crystal  space group  system  functional  remark  mean electron mass [electron masses]
rhombohedral Ca3O14SnTa4  R-3m, No. 166  -  DFT-PBEsol  -  0.74
RbCdBr3  Pm-3m  -  DFT-PBEsol  -  0.15
triclinic N8NbO8SbTa6  P1, No. 1  -  DFT-PBE  doubtful  1.99
cubic LaO6PPb2  Fm-3m, No. 225  -  DFT-PBEsol  -  0.31
monoclinic ordered In0.5AlGa0.5O3  Cm, No. 8  -  DFT-PBE  -  0.29
Janus SSeSn  -  2D sheet, 1-layer slab  PBE+D3  -  0.35
tetragonal CuLi2S4V  P-42m, No. 111  -  DFT-PBEsol  -  2.02
matlockite-type ClFSr  P4/nmm, No. 129  -  GLLB-SC  -  0.60